First-principles data

crystal, case, functional, remark, potential energy change ΔE_pot from the resting slab and far-off projectile [eV]
reconstructed bare monoclinic HfO2(001), "one impact of a neutral 25 eV Ar atom, incident along the normal, aimed at a point 0.1 Å from the highest Hf atom, on a line that passes 1.72 Å from O at the top and 0.10 Å from Hf 0.9 Å below the top, slab at 0 K, at the moment of the greatest force on the projectile", RPBE on r²SCAN geometries, "not checked against measurements; one trajectory, not a mean", 21.06
free sheet of graphene, "one impact of a neutral 15 eV Ar atom, incident along the normal, aimed at a point 0.1 Å from the middle of the widest gap between the top atoms, on a line that passes 1.32 Å from C at the top and 1.36 Å from C at the top, slab at 0 K, at the moment of the greatest force on the projectile", r2SCAN meta-GGA, "not checked against measurements; one trajectory, not a mean", 9.72
rearranged form of bare β-Si3N4(0001), "one impact of a neutral 25 eV Cl atom, incident along the normal, aimed at a point 0.1 Å from the highest Si atom, on a line that passes 0.10 Å from Si 0.6 Å below the top and 1.66 Å from N at the top, slab at 0 K, at the moment of the greatest force on the projectile", r²SCAN+rVV10 on r²SCAN geometries, "not checked against measurements; one trajectory, not a mean", 13.79
hydroxylated α-cristobalite SiO2(101) surface (4.9 ≡Si–OH per nm²) with HCl added at 4.9 per nm², "one impact of a neutral 25 eV Ar atom, incident along the normal, on a line that passes 1.69 Å from H 0.7 Å above the top and 1.79 Å from O at the top, slab at 0 K, at the moment of the greatest force on the projectile", PBEsol on r²SCAN geometries, "not checked against measurements; one trajectory, not a mean", 13.27
"bare Si(111), with adatoms and rest atoms (2×2)", "one impact of a neutral 50 eV Ar atom, incident along the normal, on a line that passes 1.28 Å from Si 1.3 Å below the top and 1.35 Å from Si 1.8 Å below the top, slab at 0 K, at the moment of the greatest force on the projectile", PBEsol on r²SCAN geometries, "not checked against measurements; one trajectory, not a mean", 14.07
GaN(0001) with 0.75 ML Cl (three per four top-layer Ga atoms), "one impact of a neutral 15 eV Ar atom, incident along the normal, on a line that passes 1.42 Å from Cl 1.8 Å above the top and 0.16 Å from Ga 0.1 Å below the top, slab at 0 K, at the moment of the greatest force on the projectile", PBEsol on r²SCAN geometries, "not checked against measurements; one trajectory, not a mean", 4.40